r2SCAN+rVV10 predicts that amorphous Ti85Hf15 oxide (remark: a learned potential made the glass) has a mass density of 4.767 g/cm^3, a Young modulus of 122.628 GPa, a mean cationic coordination number ⟨CN⟩ of 5.712, an average bond length of 1.968 Å and a per-atom formation energy of -3.363 eV atom⁻¹. r²SCAN gives a-Ni0.76P0.24 (remark: a learned potential made the glass) a mass density of 7.99 g/cm^3. r²SCAN predicts that a-Zr–Ni–Mo (72 at.% Zr, 22 at.% Ni and 6 at.% Mo) (remark: a learned potential made the glass) has a mass density of 7.06 g/cm^3. r2SCAN+rVV10 gives amorphous Ga50In50 oxide (remark: a learned potential made the glass) a mass density of 6.069 g/cm^3, a mean cationic coordination number ⟨CN⟩ of 5.050, an average bond length of 2.034 Å and a per-atom formation energy of -1.886 eV atom⁻¹.